With r2SCAN, we obtain for neutral V_{Ta} (site 1 of 2) in Ta2LiKO6 (R3) (30 atoms per supercell) a net spin magnetization integrated over the cell of 5 Bohr magnetons and a max. atomic spin moment m_s of 1.016 Bohr magnetons. With PBE+D3, we obtain for neutral V_{K} in elpasolite AlNaK2F6 (40 atoms per supercell) a net spin magnetization integrated over the cell of 0.939 Bohr magnetons and a max. atomic spin moment m_s of 0.030 Bohr magnetons. With r2SCAN, we obtain for Br_{S} (site 2 of 4) in MoWSe2S2 (P3m1) (on 1 of 12 sublattice sites) (remark: doubtful) a net spin magnetization integrated over the cell of 0.386 Bohr magnetons and a max. atomic spin moment m_s of 0.076 Bohr magnetons. Calculations on Sn_{Ta} in TaLaBa2O6 (R-3) (on 1 of 4 sublattice sites) with r2SCAN yield a net spin magnetization integrated over the cell of 1 Bohr magnetons and a max. atomic spin moment m_s of 0.114 Bohr magnetons.